Cl-terminated Si(100)-(2×1) (one Cl per dimer atom), etch step (*Si)2(*SiCl)SnCl + Cl2(g) → (*Si)(*SiCl)SnCl2 + *SiCl (Cl2 breaking the Sn-Si back bond; Sn in place of the reacting Si atom), 1.18 nm² slab model / transition-state theory on rev-vdW-DF2//r2SCAN+rVV10 (remark: r2SCAN+rVV10 missed its lab check on barriers; a higher saddle may lie on the way; a lower path may exist) / log₁₀ of the barrier-crossing rate (s⁻¹ per free site) from the gas phase at 25 °C and 1 Torr -2.0 / log₁₀ of the barrier-crossing rate (s⁻¹ per free site) from the gas phase at 250 °C and 1 Torr -0.3 / log₁₀ of the barrier-crossing rate (s⁻¹ per free site) from the gas phase at 600 °C and 1 Torr 0.8 / log10 of the rate constant in s⁻¹ for reaction from the adsorbed state at 25 °C 4.5 / log10 of the rate constant in s⁻¹ for reaction from the adsorbed state at 250 °C 7.5